Simulation summary

With DD-PBE0 on HSE06 geometries, we obtain for the (Pt_Si + Se_Si) complex in diamond cubic Si (charge 0, spin 1, about C3v symmetry, nucleus: Se with 3 Si at 2.42 Å and 1 Pt at 2.50 Å, part of the defect, 2.5 Å from the atom with the most spin) (remark: the ground state is unsure; sensitive to the k-mesh; rough, as it's sensitive to the k-mesh; the isotropic part lacks core polarization) an isotropic ⁷⁷Se hyperfine coupling a of -25.5 MHz and an axial ⁷⁷Se hyperfine coupling b (A∥ = a + 2b) of -2.31 MHz.